DFT results

According to DFT (r2SCAN), Ca6GaAu7 [R3] (close pair) has a shortest Ga–Ga distance of 2.555 Å.
According to DFT (r2SCAN), GaAl9Mn3 [Cc, monoclinic] (widely separated impurity pair) has a shortest Ga–Ga distance of 4.747 Å.
At the DFT (r2SCAN) level, Cu7GaPt8 [C2/m, monoclinic] (closely spaced impurity pair) shows a shortest Ga–Ga distance of 3.013 Å.
According to DFT (r2SCAN), GaAl5Ni4Pt2 [Imm2, orthorhombic] (middle pair) has a shortest Ga–Ga distance of 4.009 Å.